Simulation summary

the elementary step HCOOH(ad) → HCOO(ad) + H(ad) on acac-modified Rh(111) (ligand density 1.3 nm⁻²) (1.57 nm² cell, acac: acetylacetonate) was studied in RPBE//rev-vdW-DF2 (remark: not checked against measurements), where its reaction energy (each species adsorbed separately) equals -0.45 eV. Within r2SCAN+rVV10, the etch step (*O)SiF3 + HCl(g) + NH3(g) → *OH + NH3(g) + SiClF3(g) (HCl breaking the last Si-O back bond, with NH3 as the proton's relay; once the site has reacted with 2 HF) on amorphous SiO2 with a surface OH concentration of 4.1 × 10¹⁴ cm⁻² (at the Si atom initially coordinated to three F at 1.56, 1.57 and 1.57 Å and one O at 1.60 Å, breaking the 1.60 Å bond, 1.45 nm² supercell) (remark: not checked against measurements; one patch of a glass that a learned potential made; one site of one small amorphous model; the product is barely a minimum; the surface is metastable, as it has a lower form) is found to have a reaction energy (from the separated reactants to the adsorbed products, before desorption) of -0.52 eV and a desorption energy of both gaseous products of 0.87 eV. The etch step *RuF + *F → RuF2(g) (the Ru is an adatom, and takes F from the terrace) on RuAl(110) with 4.0 F per nm² on its terrace (1.00 nm² cell) was studied in r2SCAN+rVV10 (remark: not checked against measurements; r2SCAN+rVV10's magnetism here may be an artefact), where its reaction energy (to the adsorbed product in its lowest form found) equals 0.13 eV. Within ωB97M-V//r2SCAN+rVV10, the etch step (*N)2(*NH)SiF + HF(g) + HF(g) → (*N)2SiF2···*NH2 + HF(g) (HF adding across the Si-N back bond (to *NH), with a second HF as the proton's relay) on β-Si3N4(0001) with 6.0 NH2 and 6.0 NH per nm² (1.50 nm² cell) (remark: not checked against measurements) is found to have a reaction energy (from the separated reactants to the separated products) of 0.21 eV, a reaction energy (from the separated reactants to the adsorbed products, before desorption) of -0.48 eV and a desorption energy of the gaseous product of 0.69 eV. the step CH2CCHCC* → CH2CCH* + C2* on the (001) surface of η2-CuAl (b < c < a) with Al/Cu termination was studied in optB88-vdW//rev-vdW-DF2 (remark: not checked against measurements), where its reaction energy (each species adsorbed separately) equals 0.76 eV. the reaction CH3C(CH)OH* → CH3C(C)OH* + H* on Ir(100) was studied in optB88-vdW//rev-vdW-DF2 (remark: not checked against measurements), where its reaction energy (each species adsorbed separately) equals -0.46 eV. Within RPBE//rev-vdW-DF2, the reaction CH3CCHCCH3* → CH3CCHCCH2* + H* on Co/Si-terminated CoSi2(110) (remark: not checked against measurements) is found to have a reaction energy (each species adsorbed separately) of 0.46 eV. the reaction AlH(CH2CHCH2)* → AlH* + CH2CHCH2* on Al-terminated Ni2Al3(10-11) was studied in optB88-vdW//rev-vdW-DF2 (remark: this method puts whole depositions too far uphill), where its reaction energy (each species adsorbed separately) equals -0.38 eV. The reaction I* + H* → HI(g) (recombinative desorption) at neighbouring atoms of two dimers in one row (Ge-I and Ge-H) on otherwise clean Ge(001)-2×1 (2.56 nm² cell) was studied in HSE06-D3(BJ)//r2SCAN+rVV10 (remark: not checked against measurements), where its reaction energy (to the separated products) equals 2.15 eV. the MoCl4* + H* → MoCl3* + HCl* reaction on the tetragonal polymorph of MoSi2, (110) surface, Mo/Si-terminated was studied in r2SCAN+rVV10//rev-vdW-DF2 (remark: this method puts whole depositions too far uphill), where its reaction energy (each species adsorbed separately) equals 1.49 eV. Within RPBE//rev-vdW-DF2, the reaction SiH2I2* → SiH2I* + I* on Ru/Si-terminated CsCl-type RuSi(110) precovered with 14.4 Si per nm² (0.97 nm² cell) (remark: not checked against measurements; the surface itself rearranges) is found to have a reaction energy (each species adsorbed separately) of -0.68 eV. Within r2SCAN+rVV10//rev-vdW-DF2, the NH3* + I* → NH2* + HI* step on the (0001) surface of Ti5Si3 with mixed Si/Ti termination (remark: not checked against measurements; run without spin, with rev-vdW-DF2's change with spin added; the program warned about an electronic state) is found to have a reaction energy (each species adsorbed separately) of 1.95 eV. Within HSE06-D3(BJ)//r2SCAN+rVV10 with a ωB97M-V cluster correction, the etch step (*Si)SiF3 + *Ge-F → *Si-*Ge + SiF4(g), where the two that stay were already bonded before the step (SiF4 leaving, with a neighbour's F; once the site has reacted with 2 F2) on Si0.5Ge0.5(100)-(2×1), with one F on each dimer atom (at the Si that starts bonded to F at 1.56, F at 1.58, F at 1.60 and Si at 2.33 Å, whose 2.33 Å bond breaks, 1.22 nm² cell) (remark: not checked against measurements; may include the relief of strain in an etched pit; one random arrangement of the alloy) is found to have a reaction energy (to the adsorbed products, before desorption) of -0.03 eV. H2O(ads) → OH(ads) + H(ads) on WSi2(112) (tetragonal, Si termination, O precoverage 14.5 nm⁻²) (periodic surface cell of 1.24 square nanometres) was studied in r2SCAN+rVV10//rev-vdW-DF2 (remark: not checked against measurements; the surface itself rearranges; the layer rearranges into a higher form than its reference, and a lower one may exist; the layer rearranges into a lower form than its reference; the layer has a lower arrangement that the search missed; may include a further rebuilding of the surface), where its reaction energy (each species adsorbed separately) equals -1.23 eV. Within r2SCAN+rVV10//rev-vdW-DF2, the reaction IrCl* → Ir* + Cl* on Al/Ir-terminated IrAl(110) precovered with 3.9 I per nm² (1.02 nm² cell) (remark: this method puts whole depositions too far uphill) is found to have a reaction energy (each species adsorbed separately) of 0.37 eV. Within rev-vdW-DF2, Ta(CH3)2(NH)Cl2* → Ta(CH3)2NCl2* + H* on the N-terminated ε-TaN(10-11) surface (remark: this method puts whole depositions too far uphill) is found to have a reaction energy (each species adsorbed separately) of -0.91 eV. Within r2SCAN+rVV10//rev-vdW-DF2, the elementary step cyclo[CH2CH2CH2CH2CH2CH2CH2CH]* → cyclo[CH2CH2CH2CH2CH2CH2CHCH]* + H* on the Al/Cu-terminated θ-CuAl2(101) surface (remark: not checked against measurements) is found to have a reaction energy (each species adsorbed separately) of 0.48 eV. Within RPBE//r2SCAN+rVV10, the ligand transfer F* + SiCl2(CH3)2 → Cl* + SiFCl(CH3)2, which hands Cl to a top Pb atom (originally bonded to 7 F) on (111) surface of β-PbF2 (in-plane supercell area: 1.35 nm2) (remark: not checked against measurements; may include a rearrangement of the surface) is found to have a reaction energy (from the separated reactants to the separated products) of 0.42 eV. the reaction Ni(tmeda)Cl2* → Ni(CH3N(CH3)CH2CHN(CH3)CH3)Cl2* + H* on Ni/Si-terminated NiSi(010) (axes b < a < c) (tmeda: tetramethylethylenediamine) was studied in r2SCAN+rVV10//rev-vdW-DF2 (remark: this method puts whole depositions too far uphill; may be bound too weakly, as this method favours another spin), where its reaction energy (each species adsorbed separately) equals -0.44 eV. Within rev-vdW-DF2, the reaction NH3* + I* → NH2* + HI* on Mo(111) (remark: not checked against measurements) is found to have a reaction energy (each species adsorbed separately) of 1.74 eV. The etch step (*Si)2(*SiH)CH + H(g) → (*Si)(*SiH)CH2 + *Si• (H• breaking the C-Si back bond, from the C side; C in place of the reacting Si atom) on Si(100)-(2×1), with one H on each dimer atom (1.18 nm² cell) was studied in r2SCAN+rVV10 (remark: not checked against measurements), where its reaction energy (from the separated reactants to the product) equals -1.61 eV. the reaction Ni(iPr-dad)2* → Ni(iPr-dad)* + iPr-dad* on Al-terminated NiAl(100) (iPr-dad: 1,4-diisopropyl-1,4-diazabutadiene) was studied in r2SCAN+rVV10//rev-vdW-DF2 (remark: this method puts whole depositions too far uphill), where its reaction energy (each species adsorbed separately) equals -4.19 eV. Within RPBE//rev-vdW-DF2, the reaction Ru(CH2CHCHCH2)(PhEt)* + O* → Ru(PhEt)* + CH2CHCHCH2O* on Ru(0001) (PhEt: ethylbenzene) (remark: this method puts whole depositions too far uphill; a bond is so stretched that an adsorbate may be little more than its pieces) is found to have a reaction energy (each species adsorbed separately) of -0.12 eV. splitting of Hf(NH3)Br2* into HfBr2* + NH3* on the mixed hafnium/nitrogen-terminated HfN(100) surface was studied in r2SCAN+rVV10//rev-vdW-DF2 (remark: this method puts whole depositions too far uphill), where its reaction energy (each species adsorbed separately) equals -0.06 eV.